{"compound": "YZr2Ga6", "space_group": "P6/mmm, hexagonal", "method": "r2SCAN", "DOS(E_F) [per eV per atom]": 0.29}
{"compound": "Sc6In5Sn", "space_group": "Immm, orthorhombic", "method": "r2SCAN", "DOS(E_F) [per eV per atom]": 0.56}
{"compound": "V2Cr8Fe", "space_group": "C2/m, monoclinic", "method": "r2SCAN", "DOS(E_F) [per eV per atom]": 0.47}
{"compound": "ScZnGaSn", "space_group": "Pmmm, orthorhombic", "method": "r2SCAN", "DOS(E_F) [per eV per atom]": 0.42}
{"compound": "La2NiIrGe4", "space_group": "Amm2, orthorhombic", "method": "r2SCAN", "DOS(E_F) [per eV per atom]": 0.47}
{"compound": "Ca3GaAl", "space_group": "Cmcm, orthorhombic", "method": "r2SCAN", "DOS(E_F) [per eV per atom]": 0.44}
{"compound": "Pd6PtIn", "space_group": "C2/m, monoclinic", "method": "r2SCAN", "DOS(E_F) [per eV per atom]": 0.98}
{"compound": "simple cubic Bi", "space_group": "Pm-3m", "method": "r2SCAN+rVV10", "DOS(E_F) [per eV per atom]": 0.52}